DFT results

HSE06 run on SrO3 (Aea2) finished: calculated Eg = 4.5 eV
a model fitted to full electron-phonon transport (PBEsol, on bands fitted to HSE06's, with spin-orbit coupling) run on WTeSe (P-6m2), carriers: holes finished: maximum p-type power factor (direction-averaged, from a model fitted to full matrix elements) = 42 μW/(cm K²)
Boltzmann equation in PBEsol run on alpha-Cr2O3, temperature: 300, grain: 20 finished: mean frequency-normalised phonon broadening at 300 K from Boltzmann transport with the PBEsol functional = 0.69 %, ratio of off-diagonal to total phonon thermal conductivity at 300 K in a PBEsol BTE calculation = 0.87 %
HSE06 run on In2GaAlSiTe4 (P1) finished: calculated Eg = 1.9 eV
r²SCAN run on NaCaB4C4 (I422) finished: ρ_calc = 2.43 g cm⁻³, E_hull (compound itself excluded from the hull) = 161 meV per atom, cohesive energy of the solid = 5.99 eV per atom, DOS at the Fermi level = 0.28 per eV per atom
r2SCAN+rVV10 run on Cs3Rb5(SeH)4I4 (R3m) finished: atomic volume = 38 Å³ per atom
r²SCAN run on TlAu3S2 (Ima2) finished: E_form = -0.3 eV per atom
r2SCAN+rVV10 run on ordered Zr0.5Ti0.5N (R-3m) finished: ρ_calc = 6.47 g cm⁻³, E_hull (compound itself excluded from the hull) = 60 meV per atom, cohesive energy of the solid = 7.09 eV per atom, DOS at the Fermi level = 0.39 per eV per atom
r2SCAN+rVV10 run on HgGa2S2 (R-3m) finished: shear modulus μ = 16 GPa, tensile modulus = 40 GPa
PBEsol run on Ni4Be4P (R3m) finished: total magnetic moment per atom = 0.0 μ_B/atom
time-dependent r2SCAN run on OsTc7N4 (P-3m1) finished: main peak position of the TDDFT energy-loss function = 30.5 eV
r²SCAN run on LiCaAsO4 (P31c) finished: maximum longitudinal piezoelectric stress coefficient = 0.41 C/m2, highest longitudinal piezoelectric charge constant = 6.3 pC/N, g33,max = 65.6 mV m/N, maximum shear-mode piezoelectric charge coefficient = 12.4 pC/N, hydrostatic piezoelectric charge coefficient = 1.3 pC/N, maximum thickness-extensional electromechanical coupling k_t² = 1.7 %